{"compound": "3C-BN (thickness 10 µm, doping 1e16 cm⁻³)", "method": "VASP (PBE)", "reverse breakdown voltage VBR [V]": 2970, "E_max at breakdown [MV/cm]": 4.29, "electron vd at breakdown [10⁷ cm/s]": 1.56, "impact ionisation threshold for holes [eV]": 6.45}
{"compound": "(110)-oriented defect chalcopyrite HgGa2S4 surface", "space_group": "I-4", "method": "r2SCAN+rVV10", "semilocal ionization energy [eV]": 7.53, "electron affinity at the semilocal level [eV]": 5.47}
{"compound": "TaRuAs", "space_group": "Pnma", "method": "PBEsol", "total magnetic moment per atom [μ_B/atom]": 0.00}
{"compound": "TaO(AsO4)", "space_group": "Pnma", "system": "(010) surface", "method": "r2SCAN", "specific surface energy [J/m²]": 1.15}
{"compound": "HfCu2As2", "space_group": "P-3m1", "method": "r2SCAN+rVV10", "density [g cm⁻³]": 9.03, "formation energy with respect to competing phases [meV atom⁻¹]": 26, "cohesion energy [eV/atom]": 4.71, "DOS at the Fermi level [per eV per atom]": 0.12}
{"compound": "Zr2MoTc", "space_group": "Fm-3m", "method": "r2SCAN+rVV10", "total magnetic moment per atom [μ_B/atom]": 0.00}
{"compound": "Li2PtGa", "space_group": "F-43m", "method": "PBE", "total magnetic moment per atom [μ_B/atom]": 0.00}
{"compound": "(0001)-oriented CaLu2Se4 surface", "space_group": "R-3m", "method": "r2SCAN+rVV10", "semilocal ionization energy [eV]": 6.86, "electron affinity at the semilocal level [eV]": 4.97}
{"compound": "(110)-oriented TiNiSb surface", "space_group": "F-43m", "system": "no spin", "method": "r2SCAN+rVV10", "specific surface energy [J/m²]": 1.37}
{"compound": "Si(NH)–O–Si dimer functionalized with H2N (left) and CH3 (right)", "method": "VASP (PBE, initial state)", "ΔEB(N 1s) [eV]": 0.27, "shift in 2p binding energy of the Si atom on the right [eV]": 0.54}
{"compound": "CaBe2Ge2-type BaPt2As2", "method": "r2SCAN", "V/N [Å³ per atom]": 21.1}
{"compound": "Pt4TlAs4P2", "space_group": "Cc", "method": "r2SCAN", "density [g cm⁻³]": 10.88, "formation energy with respect to competing phases [meV atom⁻¹]": 25, "cohesion energy [eV/atom]": 4.46, "DOS at the Fermi level [per eV per atom]": 0.29}
{"compound": "KVTeO5", "space_group": "P-1", "method": "r2SCAN", "formation energy per atom [eV/atom]": -1.99}
{"compound": "Cs2PbB6O12", "space_group": "R-3", "method": "r2SCAN+rVV10", "formation energy per atom [eV/atom]": -2.37}
{"compound": "Ag2IBr", "space_group": "R-3m", "method": "HSE06", "computed band gap [eV]": 1.87}
{"compound": "Rb2PtH6", "space_group": "Fm-3m", "method": "DD-r2SCANH with spin-orbit coupling", "DD-r2SCANH minimum direct gap minus fundamental gap [eV]": 0.00}
{"compound": "RbIn3Br4", "space_group": "Pmmn", "method": "r2SCAN+rVV10", "formation energy per atom [eV/atom]": -1.03}
{"compound": "BiSeI", "space_group": "P3m1", "method": "r2SCAN+rVV10", "sliding barrier ΔE_slide [meV Å⁻²]": 1.05}
{"compound": "(0001)-oriented CsTh3As4 surface", "space_group": "R-3m", "method": "r2SCAN", "work function Φ [eV]": 0.76}
{"compound": "TlPbPO4", "space_group": "Pnma", "method": "vdW-DF3-opt2", "V/N [Å³ per atom]": 15.7}
{"compound": "body-centered cubic Ag3PO4", "method": "r2SCAN", "density [g cm⁻³]": 6.37, "formation energy with respect to competing phases [meV atom⁻¹]": 12, "cohesion energy [eV/atom]": 4.14, "measured": "density = 6.37 g/cm³"}
{"compound": "BaY2NiO5", "space_group": "P4/mbm", "method": "r2SCAN", "density [g cm⁻³]": 6.38, "formation energy with respect to competing phases [meV atom⁻¹]": 1, "cohesion energy [eV/atom]": 6.30}
{"compound": "D023 ZrAl3", "space_group": "I4/mmm", "method": "r2SCAN", "density [g cm⁻³]": 4.15, "formation energy with respect to competing phases [meV atom⁻¹]": -70, "cohesion energy [eV/atom]": 4.64, "DOS at the Fermi level [per eV per atom]": 0.24, "measured": "density = 4.1 g/cm³ (tetragonal)"}
{"compound": "CaSbO2I", "space_group": "Cmcm", "method": "DD-r2SCANH with spin-orbit coupling", "DD-r2SCANH minimum direct gap minus fundamental gap [eV]": 0.50}